First-principles data

crystal	space group	case	functional	result
ordered Zr0.5Hf0.5H	Pmm2	same cell size and shape as ZrTiH2	PBE	avg. NN distance rNN 1.955 angstrom; average Hf-site bond length (4 nearest neighbors) 1.946 angstrom
TiTaC2	R-3m	+1% equibiaxial strain in (0001), other strain components zero	PBEsol	avg. NN distance rNN 2.196 angstrom; smallest first-neighbour distance of titanium 2.191 angstrom; longest Ti bond length in the first coordination shell 2.191 angstrom
hafnium disulfide	P-3m1	same cell size and shape as NbS2	PBE+D3(BJ)	avg. NN distance rNN 2.478 angstrom; average Hf-site bond length (6 nearest neighbors) 2.478 angstrom
PbAlSiH	P3m1	same cell size and shape as BaAlSiH	rVV10	avg. NN distance rNN 2.169 angstrom; average Pb-site bond length (3 nearest neighbors) 2.690 angstrom
Tl3AsS3	R3m	under +2.25% shear between [0001] and [11-20]	PBEsol	avg. NN distance rNN 2.584 angstrom; smallest first-neighbour distance of sulfur 2.270 angstrom; longest S bond length in the first coordination shell 2.270 angstrom
spinel V2AlO4	Fd-3m	under +4.5% shear between [110] and [001]	LDA	avg. NN distance rNN 1.815 angstrom; smallest first-neighbour distance of vanadium 2.007 angstrom; longest V bond length in the first coordination shell 2.022 angstrom
Hf2Ta5C7	I4/mmm	uniaxial [110] strain of +3%, laterally clamped	PBE	avg. NN distance rNN 2.243 angstrom; smallest first-neighbour distance of hafnium 2.263 angstrom; longest Hf bond length in the first coordination shell 2.331 angstrom
α-NaAlO2	R-3m	+2.4% biaxial strain in the (0001) plane, other dimensions held	PBE	avg. NN distance rNN 2.089 angstrom; smallest first-neighbour distance of oxygen 1.985 angstrom; longest O bond length in the first coordination shell 1.985 angstrom
Au3Cu4	Imm2	+2% equibiaxial strain in (001), other strain components zero	PBEsol	avg. NN distance rNN 2.611 angstrom; smallest first-neighbour distance of copper 2.488 angstrom; longest Cu bond length in the first coordination shell 2.909 angstrom
Co3Ni2Si10	C2/m	uniaxial [001] strain of +2%, laterally clamped	PBEsol	avg. NN distance rNN 2.304 angstrom; smallest first-neighbour distance of silicon 2.288 angstrom; longest Si bond length in the first coordination shell 2.690 angstrom
Ta3NbO10	Pm	+3% shear strain between [100] and [001]	PBE	avg. NN distance rNN 1.901 angstrom; smallest first-neighbour distance of oxygen 1.799 angstrom; longest O bond length in the first coordination shell 2.237 angstrom
TlBPAs	R3m	same cell size and shape as InBPAs	PBEsol	avg. NN distance rNN 2.132 angstrom; average Tl-site bond length (4 nearest neighbors) 2.516 angstrom
La2CdSnO6	P21/c	under +3.6% shear between [100] and [010]	PBEsol	avg. NN distance rNN 2.146 angstrom; smallest first-neighbour distance of cadmium 2.179 angstrom; longest Cd bond length in the first coordination shell 2.411 angstrom
Ru2Co2Zn2SiGe	P-4m2	under +4.5% shear between [100] and [001]	PBEsol	avg. NN distance rNN 2.431 angstrom; smallest first-neighbour distance of cobalt 2.394 angstrom; longest Co bond length in the first coordination shell 2.955 angstrom
SbAsP2	P1	under +4.5% shear between [010] and [100]	PBE+D3(BJ)	avg. NN distance rNN 2.421 angstrom; smallest first-neighbour distance of antimony 2.564 angstrom; longest Sb bond length in the first coordination shell 2.605 angstrom
ordered Ag2Sb0.25As0.75	Amm2	same cell size and shape as Cu8SbAs3	PBE	avg. NN distance rNN 2.453 angstrom; mean first-shell distance at the Ag site 2.681 angstrom
Co3Ag3Sn2	Pmm2	+2% equibiaxial strain in (100), other strain components zero	PBE	avg. NN distance rNN 2.662 angstrom; smallest first-neighbour distance of tin 2.700 angstrom; longest Sn bond length in the first coordination shell 3.180 angstrom
SbB2N3	Fmm2	same cell size and shape as AlB2N3	rev-vdW-DF2	avg. NN distance rNN 1.496 angstrom; average Sb-site bond length (3 nearest neighbors) 2.092 angstrom
Si2CGe	P3m1	+3% shear strain between [11-20] and [1-100]	PBE	avg. NN distance rNN 2.054 angstrom; smallest first-neighbour distance of carbon 1.901 angstrom; longest C bond length in the first coordination shell 2.102 angstrom
MoSeTe	-	sheet, +3% uniaxial strain along a shortest lattice vector	PBE	avg. NN distance rNN 2.603 angstrom; thickness between the outermost atoms 3.450 angstrom; smallest first-neighbour distance of selenium 2.550 angstrom; longest Se bond length in the first coordination shell 2.575 angstrom; in-plane transverse strain -0.716 %
Sc3TaO7	C2221	+1.6% equibiaxial strain in (010), other strain components zero	PBEsol	avg. NN distance rNN 2.022 angstrom; smallest first-neighbour distance of scandium 2.054 angstrom; longest Sc bond length in the first coordination shell 2.415 angstrom
CoNiSi4	R-3m	-2.4% biaxial strain in the (0001) plane, other dimensions held	PBEsol	avg. NN distance rNN 2.249 angstrom; smallest first-neighbour distance of cobalt 2.230 angstrom; longest Co bond length in the first coordination shell 2.289 angstrom
InGaAl2N4	I-42m	+4.5% shear strain between [100] and [001]	PBE	avg. NN distance rNN 1.948 angstrom; smallest first-neighbour distance of gallium 1.957 angstrom; longest Ga bond length in the first coordination shell 1.989 angstrom
AsGaSe2Te	-	isolated sheet, biaxially strained in plane by +4.5%	PBEsol	avg. NN distance rNN 2.632 angstrom; thickness between the outermost atoms 6.097 angstrom; smallest first-neighbour distance of gallium 2.613 angstrom; longest Ga bond length in the first coordination shell 2.808 angstrom
SbVTe4	-	isolated sheet, εyy = +3%, other strain components zero, y in-plane and ⊥ shortest lattice vector	PBE	avg. NN distance rNN 2.778 angstrom; thickness between the outermost atoms 3.377 angstrom; smallest first-neighbour distance of tellurium 2.718 angstrom; longest Te bond length in the first coordination shell 3.041 angstrom
Zr3CN	R3c	+3% equibiaxial strain in (0001), other strain components zero	PBEsol	avg. NN distance rNN 2.308 angstrom; smallest first-neighbour distance of zirconium 2.301 angstrom; longest Zr bond length in the first coordination shell 2.354 angstrom
ZrV5CN5	P3m1	+2% equibiaxial strain in (0001), other strain components zero	r2SCAN	avg. NN distance rNN 2.093 angstrom; smallest first-neighbour distance of nitrogen 2.065 angstrom; longest N bond length in the first coordination shell 2.503 angstrom
Ti3V2CN4	R3m	under +3.6% shear between [0001] and [1-100]	PBEsol	avg. NN distance rNN 2.037 angstrom; smallest first-neighbour distance of titanium 2.036 angstrom; longest Ti bond length in the first coordination shell 2.137 angstrom
Li2InPb	Fm-3m	+3% equibiaxial strain in (001), other strain components zero	r2SCAN	avg. NN distance rNN 3.046 angstrom; smallest first-neighbour distance of lead 3.046 angstrom; longest Pb bond length in the first coordination shell 3.046 angstrom
lead zirconate	Pm-3m	same cell size and shape as PbTiO3	PBE	avg. NN distance rNN 2.146 angstrom; average Zr-site bond length (6 nearest neighbors) 1.982 angstrom
In4P2AsSb	Pmm2	+2.25% uniaxial strain along [010], other dimensions held	PBE	avg. NN distance rNN 2.671 angstrom; smallest first-neighbour distance of antimony 2.828 angstrom; longest Sb bond length in the first coordination shell 2.835 angstrom
HfSTe	-	sheet, +1.2% biaxial strain in its plane	PBEsol	avg. NN distance rNN 2.643 angstrom; thickness between the outermost atoms 3.156 angstrom; smallest first-neighbour distance of sulfur 2.524 angstrom; longest S bond length in the first coordination shell 2.524 angstrom